Calculated properties

crystal	space group	case	theory	remark	result
Ge	Fd3̄m, No. 227	ordered substitutional alloy with Be occupying 1/16 of the Ge sites, R3m Ge₁₅Be simulation cell, zero net charge	RPBE	-	average cell edge a reduced to the host unit cell 5.750 angstrom
reaction AlI3* → AlI2* + I* on Al-terminated θ-CuAl2(001) precovered with 1.1 iPr-amd per nm²	-	1.83 nm² cell, iPr-amd: N,N'-diisopropylacetamidinate	r2SCAN+rVV10//rev-vdW-DF2	the same calculation in rev-vdW-DF2 missed its lab check on clean surfaces' barriers; the surface itself rearranges; the layer rearranges into a higher form than its reference, and a lower one may exist; the clean surface's value is doubtful; the clean surface's cell may differ in width	change in transition-state energy from the clean surface, with both energies relative to the gas -0.15 eV
a-InGaZnO (In:Ga:Zn = 10:1:1)	-	Zn atom (bonded to 4 O; 2.75 Å from the defect) at interstitial H (charge -1; as H on metal; nearest metals In at 1.8 Å, Zn at 2.7 Å, In at 2.9 Å, In at 3.3 Å and Ga at 3.3 Å)	LAK on r2SCAN geometries	such values missed their lab check; a learned potential made the glass; the structure isn't a minimum in HSE06; usually not the lowest form at this charge	⁶⁷Zn NMR quadrupolar coupling parameter C_Q 30.7 MHz
β phase of the clean AlAs(001)-c(4×4) surface	-	reaction H2(g) → H* + H* (dissociative adsorption) at the two atoms of one dimer (bare As and bare As), dimer in the middle position of its block, in-plane cell area 1.28 nm²	r2SCAN+rVV10	not checked against measurements	E_ads before reaction (negative = bound) -0.03 eV
hydroxyl-terminated wurtzite ZnO(0001) with bridging OH at a surface density of 5.6 nm⁻²	-	surface Zn atom (bonded to 3 O, and to O of the adsorbate; 1.2 Å below the adsorbate-free surface's top heavy atom) beside reacted H2O2 (split into HO2 (on Zn) and H (on O)), adsorbed at a surface density of 0.92 × 10¹⁴ per cm²	HSE06 ΔSCF on r2SCAN+rVV10 geometries	the slab has an unscreened polarization field; the slab's own field lowers the top's lines by roughly 0.2 eV against the substrate's; other products may be lower	Zn 2p3/2 chemical shift referenced to the substrate's own Zn 2p3/2 line 0.17 eV
bare TiN(100)	-	C atom (in C9H24N3Zr; bonded to 2 H, N and C; C-N 1.47 Å, C-C 1.52 Å) of the adsorbed product of the step Zr(NEtMe)4 → Zr(NEtMe)3* + NEtMe*, coverage 0.86 per nm²	PBEsol ΔSCF on r2SCAN+rVV10 geometries	not checked against measurements; the product may have lower forms; the hole is probably overscreened in this small cell	core-level C 1s binding-energy shift (relative to C bonded to 2 H, N and C in gaseous Zr(NEtMe)4, after adding the adsorbate-free surface's work function) -1.20 eV
a-InGaZnO (In:Ga:Zn = 2:3:1)	-	O atom (bonded to 2 In, 1 Ga and 1 Zn; 1.82 Å from the defect) at interstitial H (charge +1; as a hydroxyl; nearest metals Ga at 2.5 Å, Zn at 2.6 Å, Zn at 2.8 Å, In at 2.9 Å and In at 2.9 Å)	r²SCAN	such values missed their lab check; a learned potential made the glass	¹⁷O C_Q -1.82 MHz; quadrupolar asymmetry parameter η_Q 0.66
wurtzite AlN	P6₃mc, No. 186	scandium–hafnium complex (Sc_{Al}–Hf_{Al}), charge 0, spin 1/2, about C1 symmetry, nucleus: Al with 4 N at 1.88 to 1.89 Å, 5.4 Å from the atom with the most spin	DD-PBE0 on HSE06 geometries	-	²⁷Al quadrupolar coupling constant 1.73 MHz; spin density integrated over the atom's Voronoi cell 0.005 electrons
IrSi	Pnma	free-standing 0.81 nm diameter [100] nanowire, 20 atoms per repeat, as Ir10Si10	RPBE on rescaled r2SCAN geometries	partly reconstructed from the ideal cut	N(E_F) (with broadening, E_F within the gap) 0.330 states/(eV atom)
TiB2	P6/mmm	interstitial N, under 1 bar each of NH3 and H2, if no compound forms	RPBE on rescaled r2SCAN geometries	not checked against measurements	base-10 logarithm of the solid solubility of nitrogen at 100 °C in atoms per matrix atom -71.8; base-10 logarithm of the solid solubility of nitrogen at 400 °C in atoms per matrix atom -39.1; base-10 logarithm of the solid solubility of nitrogen at 800 °C in atoms per matrix atom -23.7
diamond cubic Si	Fd-3m	Te on Si's site next to Te on Si's site, charge +1, spin 1/2, about C3v symmetry, nucleus: Si with 3 Si at 2.33 to 2.35 Å and 1 Te at 2.57 Å, 4.88 Å from the atom with the most spin, mean of 3 alike	r2SCAN on HSE06 geometries	probably depends on the cell's size; the isotropic part lacks core polarization	isotropic ²⁹Si hyperfine parameter A_iso -2.37 MHz; ²⁹Si dipolar hyperfine coupling T (A∥ = a_iso + 2T) -0.96 MHz
the aqueous conversion of [Ca(SO4)(OH)(H2O)5]⁻ (distorted pentagonal bipyramidal, singlet, ligand bound by 1 sulfuryl O) to [Ca(SO4)(OH)(H2O)6]⁻ (dodecahedral, singlet, ligand bound by 1 sulfuryl O)	-	balanced by liquid water; ligand, in any protonation state: sulfate	PBE0-D3(BJ)/SMD//B3LYP-D4 with no outer waters	not checked against measurements	standard Gibbs free energy change at 25 °C 12.0 kJ mol⁻¹
α-cristobalite SiO₂(101) surface with 4.9 single silanol groups per nm²	-	gain peak (mostly the antisymmetric Si-O stretch of O bonded to two Si) in the infrared difference spectrum (after less before, reacting groups only, field normal to the surface, 20 cm-1 line width) of the step O-H* + SiH3(NiPr2) → O-SiH3* + HNiPr2, cell area 1.6 nm²	r2SCAN+rVV10	such values missed their lab check in r2SCAN+rVV10; the product may have lower forms	wave number (harmonic) 1154 cm-1
interstitial F at the 52.2° Σ75 asymmetric GB in bcc Mo with (3 4̄ 0)/(2 1̄1 10) planes	-	ML-potential energy ranking 92 of 129 (1 = lowest energy), solute loading 0.67 atoms per nm²	r²SCAN	-	smallest distance between an fluorine atom and any molybdenum atom 2.07 angstrom; q_Bader(F solute) -0.82 e; V_Voronoi(F solute) 13.2 Å^3
α-Al₂O₃	-	silicon–carbon complex (Si_{Al}–C_{O}), charge +2, spin 1/2, about C1 symmetry, nucleus: O with 4 Al at 1.86 to 2.12 Å, 2.53 Å from the atom with the most spin	HSE	-	isotropic part of the ¹⁷O hyperfine tensor -23.0 MHz; A_dip(¹⁷O) (A∥ = A_iso + 2A_dip) -8.93 MHz; ¹⁷O nuclear quadrupole coupling e²Qq/h 2.11 MHz; electric field gradient asymmetry parameter 0.23; spin density integrated over the atom's Voronoi cell 0.054 electrons; s-projected spin magnetization within the atom's PAW sphere 0.003 electrons
a shorted capacitor of polar (Pca21) Hf0.5Zr0.5O2 (111) between Rh(111) electrodes	-	6 cation planes thick, ordered alloy, fcc Rh strained to fit the film, abrupt single-domain model, polarization counted from cubic fluorite, polarized from bottom to top, with one O vacancy just above cation plane 4 from the bottom (by its place in the cubic fluorite), on a site that is threefold in the bulk, one per 45 Å², neutral cell, planes counted from the interface that the polarization points away from	r2SCAN+rVV10	not checked against measurements; the defect may be spread over several sites	average cation charge from Bader analysis in cation layer 1 2.57 e; average cation charge from Bader analysis in cation layer 2 2.68 e; average cation charge from Bader analysis in cation layer 3 2.68 e; average cation charge from Bader analysis in cation layer 4 2.67 e; average cation charge from Bader analysis in cation layer 5 2.67 e; average cation charge from Bader analysis in cation layer 6 2.51 e
gas-phase protolysis Ru(Me-amd)2(CO)2 + CH3CH(CH3)OH → Ru(CH3CH(CH3)O)(Me-amd)(CO)2 + HMe-amd	-	HMe-amd: N,N'-dimethylacetamidine, Me-amd: N,N'-dimethylacetamidinate	transition-state theory with Eckart tunneling on ωB97M-V//ωB97X-D3(BJ)	this method missed its lab check on rates	log10(k_∞/cm³ molecule⁻¹ s⁻¹) at 100 °C -24.7; log10(k_∞/cm³ molecule⁻¹ s⁻¹) at 200 °C -21.2; log10(k_∞/cm³ molecule⁻¹ s⁻¹) at 300 °C -19.6; log10(k_∞/cm³ molecule⁻¹ s⁻¹) at 400 °C -19.0
W monomer at a close-packed step on Ir(100)	-	-	r2SCAN+rVV10	this method missed its lab check on metal adatoms; the adatom is metastable, as it's lower once it enters or rearranges the surface	E_ads at the step foot (vs. free atom, negative = bound) -8.456 eV
intact N₂ molecule in the interstitial space of amorphous In–Ga–Zn oxide (In/Ga/Zn = 4/1/1)	-	mean over sites beside voids	HISS + transition-state theory with r2SCAN prefactors	a learned potential made the glass; not checked against measurements; a lower hop is often missed; one hop doesn't show how mobile it is	log10 of the per-second rate of N₂ relocation over the lowest barrier, 0 charge state, 100 °C -14.2; log10 of the per-second rate of N₂ relocation over the lowest barrier, 0 charge state, 250 °C -6.5; log10 of the per-second rate of N₂ relocation over the lowest barrier, 0 charge state, 400 °C -2.3
the reaction NiCp(NO)(g) + 2 SiH2I2(g) → NiSi(s) + CpH(g) + SiI4(g) + 1/2 H2(g) + 1/2 N2(g) + H2O(g)	-	-	rev-vdW-DF2	this method missed its lab check, putting depositions too far uphill	reaction energy from total electronic energies -3.55 eV; Gibbs reaction energy at 200 °C, all gases at 1 bar each -3.87 eV; Gibbs reaction energy at 300 °C, all gases at 1 bar each -3.97 eV; Gibbs reaction energy at 400 °C, all gases at 1 bar each -4.07 eV
monoclinic ZrO2	P21/c	Sc on Zr's site next to Sc on Zr's site, charge -1, spin 1/2, about C1 symmetry, nucleus: Sc with 7 O at 2.06 to 2.35 Å, part of the defect, 2.19 Å from the atom with the most spin	DD-PBE0 on HSE06 geometries	transition-metal guests' couplings missed their lab check; this charge is never the stable one	isotropic ⁴⁵Sc hyperfine coupling constant A_iso -12.7 MHz; ⁴⁵Sc dipolar hyperfine coupling constant T (A_∥ = a_iso + 2T) -0.25 MHz
the reaction SiH2I2* → SiH2I* + I* on Si-terminated CoSi2(111) precovered with 5.4 Co per nm²	-	1.12 nm² cell	harmonic transition-state theory on optB88-vdW//rev-vdW-DF2	the same calculation in rev-vdW-DF2 missed its lab check on clean surfaces' barriers; the saddle has no imaginary mode on a rigid slab; the barrier may be too low, as DFT didn't follow the whole path; an earlier saddle may be higher	common logarithm of the rate constant of the back reaction in s⁻¹ per site, at 300 °C and unit coverages 1.3; log10 of the reaction probability per incident gas molecule at 300 °C 0.0
Zn diffusion along the coincidence interface of Cu(111) with C-terminated 3C-SiC(-1-1-1)	-	coincidence-site match of 13:9 surface cells, θ = 13.9°, SiC strain -1.4%, -1.4%	r²SCAN	this method missed its lab check; an idealized interface	[1̄01] diffusion activation energy, migration plus any defect formation 1.06 eV; [12̄1] diffusion activation energy, migration plus any defect formation 1.06 eV; activation energy in the easiest direction minus the bulk value -0.85 eV; ΔQ + E_seg for the direction of lowest activation energy, with ΔQ = Q_gb − Q_bulk -0.92 eV
amorphous HfO₂ surface at a coverage of 6.7 F atoms per nm²	-	O atom (bonded to C, and to Hf of the surface) of intact adsorbed Mo(CO)6, adsorbed at a surface density of 0.84 × 10¹⁴ per cm²	r2SCAN ΔSCF on r2SCAN+rVV10 geometries	not checked against measurements; one small patch, and a learned potential made the glass; the surface is metastable, as it has a lower form	core-level O 1s binding-energy shift relative to O bonded to C in gaseous hexacarbonylmolybdenum -0.01 eV; initial-state part of the O 1s shift (relative to O bonded to C in gaseous hexacarbonylmolybdenum) 0.99 eV; final-state (screening) part of the O 1s shift (relative to O bonded to C in gaseous hexacarbonylmolybdenum) -1.00 eV